DFT results

Within GGA-PBEsol, one Co atom adsorbed on Mo(110) containing 25 at.% Co in the topmost layer (remark: not checked against measurements; the added element's arrangement is assumed) is found to have a lowest hopping diffusion barrier of 0.796 eV and an activation barrier for atomic exchange between the adatom and the surface layer of 0.495 eV.

Within r2SCAN+rVV10, Mo/Ru(0001) (single Mo adatom, 0.25 ML O) (remark: not checked against measurements; the adatom is metastable, as it's lower once it enters or rearranges the surface; it may sink or react before it hops; the slab's magnetism may be an artefact; the added element's arrangement is assumed) is found to have a lowest hopping diffusion barrier of 1.250 eV.

Within r2SCAN+rVV10, an individual Cu atom on the (211) surface of W (remark: this method missed its lab check on barriers; the program warned about an electronic state; the slab's magnetism may be an artefact) is found to have a lowest hopping diffusion barrier of 0.368 eV and an Ed (hopping, second easiest direction) of 0.936 eV.

a single Au adatom on Au(111) under 3% biaxial compressive strain was studied in GGA-PBEsol (remark: not checked against measurements), where its lowest hopping diffusion barrier equals 0.086 eV.

Within RPBE, a single Ni adatom on Ti(0001) (remark: the same calculation in r2SCAN+rVV10 missed its lab check on barriers) is found to have a lowest hopping diffusion barrier of 0.155 eV.

a single F adatom on Ag(111) was studied in RPBE (remark: the same calculation in r2SCAN+rVV10 missed its lab check on barriers), where its lowest hopping diffusion barrier equals 0.093 eV.

Within r2SCAN+rVV10, a single Mo adatom on Rh(111) under 1.5% of biaxial compression (remark: not checked against measurements; the slab's magnetism may be an artefact) is found to have a lowest hopping diffusion barrier of 0.405 eV.

a single Mo adatom on a single pseudomorphic layer of Zn on Cu(111) was studied in RPBE (remark: not checked against measurements; functionals disagree on its spin; the added element's arrangement is assumed), where its lowest hopping diffusion barrier equals 0.474 eV.

Within GGA-PBEsol, a single Mo adatom on Ta(110) with Si in a quarter of its top layer (remark: not checked against measurements; the added element's arrangement is assumed) is found to have a lowest hopping diffusion barrier of 1.816 eV and an activation barrier for atomic exchange between the adatom and the surface layer of 0.947 eV.

Within rev-vdW-DF2, a single Ti adatom on bare AlN(10-10) (remark: the same calculation in r2SCAN+rVV10 missed its lab check on barriers; the adatom is metastable, as it's lower once it enters or rearranges the surface; assumes that the spin changes freely along the path) is found to have a lowest hopping diffusion barrier of 0.827 eV and an Ed (hopping, second easiest direction) of 2.625 eV.

an individual B atom on the (0001) surface of Co was studied in r2SCAN+rVV10 (remark: this method missed its lab check on barriers), where its lowest hopping diffusion barrier equals 0.159 eV.

Within GGA-PBEsol, an individual Ru atom on the (100) surface of Pt (remark: the same calculation in r2SCAN+rVV10 missed its lab check on barriers) is found to have a lowest hopping diffusion barrier of 1.321 eV and an activation barrier for atomic exchange between the adatom and the surface layer of 0.302 eV.

Within RPBE, one Mo atom adsorbed on two Rh monolayers grown pseudomorphically on Ir(111) (remark: not checked against measurements; the added element's arrangement is assumed) is found to have a lowest hopping diffusion barrier of 0.486 eV.

a single Mo atom adsorbed on monolayer MoTe2 was studied in r2SCAN+rVV10 (remark: this method missed its lab check on barriers; the adatom is metastable, as it's lower once it enters or rearranges the surface; functionals disagree on its spin), where its lowest hopping diffusion barrier equals 0.184 eV.

Within r2SCAN+rVV10, a lone Ta adatom on the bare (001) facet of tetragonal W2N (isotypic with β-Mo2N) (remark: this method missed its lab check on barriers; the adatom is metastable, as it's lower once it enters or rearranges the surface; it may sink or react before it hops; the slab's magnetism may be an artefact; the surface is metastable, as it has a lower form) is found to have a lowest hopping diffusion barrier of 1.253 eV.

a single Ni atom adsorbed on monolayer WSe2 was studied in HSE06//r2SCAN+rVV10 (remark: the same calculation in r2SCAN+rVV10 missed its lab check on barriers), where its lowest hopping diffusion barrier equals 0.966 eV.

Within r2SCAN+rVV10, an isolated In atom on H–Si(111) with one H bonded to every outermost Si atom (remark: this method missed its lab check on barriers; a lower site between the capping atoms may have been missed) is found to have a lowest hopping diffusion barrier of 0.091 eV.

Within r2SCAN+rVV10, a single N adatom on bare ZrN(100) (remark: this method missed its lab check on barriers; the program warned about an electronic state) is found to have a lowest hopping diffusion barrier of 0.678 eV.

Ru/InP(110) (single adatom, bare surface) was studied in rev-vdW-DF2 (remark: the same calculation in r2SCAN+rVV10 missed its lab check on barriers; the adatom is metastable, as it's lower once it enters or rearranges the surface; it may sink or react before it hops; it lies within the top layers, so is no ordinary adatom), where its lowest hopping diffusion barrier equals 0.627 eV and its Ed (hopping, second easiest direction) equals 1.732 eV.